DFT results

compound; symmetry; method; result
SrNb₃O₇N; Cm, monoclinic; DFT (r2SCAN); "4d orbital population per Nb atom (occupied states) 2.6; normalized first moment of the occupied Nb 4d projected density of states about the VBM -4.29 eV; 2p orbital population per O atom (occupied states) 4.9; normalized first moment of the occupied O 2p projected density of states about the VBM -3.35 eV; 2p orbital population per N atom (occupied states) 4.1; normalized first moment of the occupied N 2p projected density of states about the VBM -1.77 eV"
Cr₂Ni₃Pt₄; C2/m, monoclinic; DFT (r2SCAN); max. atomic-sphere spin moment ms 2.80 μ_B
Tb₇NiI₁₂; R3̄, rhombohedral; r²SCAN+rVV10 shifted to the HSE06 gap; "n(E ⊥ c) at 589 nm 2.32; refractive index for 589 nm light polarised parallel to the c-axis 2.12"
C₁₆H₁₄CuIN₂S₃; P1̄, triclinic; hybrid DFT (HSE06); "calculated minimum direct band gap 3.06 eV; bandgap calculated with spin–orbit coupling (SOC) 2.93 eV; calculated direct gap Eg,dir with spin-orbit coupling included 3.00 eV"